First-principles data

Crystal & Space group & Method & Remark & Maximum zone-center phonon frequency (no LO-TO splitting) [cm^-1] \\
\hline
LaSF & P4/nmm, No. 129 & r²SCAN & without LO-TO splitting & 339 \\
PbSb2O6-type CaSb2O6 & P-31m, No. 162 & r²SCAN & without LO-TO splitting & 665 \\
scandium tantalum phosphide (ScTaP) & Pnma, No. 62 & r²SCAN & without LO-TO splitting & 367 \\
Cu2KH3P2O8F2 & C2/m, No. 12 & PBEsol+U & has imaginary modes; without LO-TO splitting & 3600 \\
BaCoC2O6 & P-1, No. 2 & r2SCAN+U & has imaginary modes; without LO-TO splitting & 1422 \\
Se2F & P1, No. 1 & r2SCAN+rVV10 & without LO-TO splitting & 456 \\
copper indium oxide (Cu2In2O5) & Pna21, No. 33 & r²SCAN & without LO-TO splitting & 634 \\
L10 NiFe & - & r²SCAN & without LO-TO splitting & 306 \\
barium silver scandium telluride (BaAgScTe3) & P21/m, No. 11 & r2SCAN+rVV10 & without LO-TO splitting & 226 \\
strontium silver platinum oxide (Sr2AgPtO6) & P21/c, No. 14 & r²SCAN & without LO-TO splitting & 577 \\
Ti6Ga2O & Fm-3m & r²SCAN & without LO-TO splitting & 497 \\
Zn2Ba2B6O13 & P-1, No. 2 & r²SCAN & without LO-TO splitting & 1445 \\
Li2In2SiS6 & Cc & r²SCAN & without LO-TO splitting & 566 \\
ZnCuSr2O2Se2 & P3m1, No. 156 & r²SCAN & without LO-TO splitting & 573 \\
La3BiO3 & C2/m & r²SCAN & without LO-TO splitting & 458 \\
YSr2AsO6 & Fm-3m, No. 225 & r²SCAN & has imaginary modes; without LO-TO splitting & 815 \\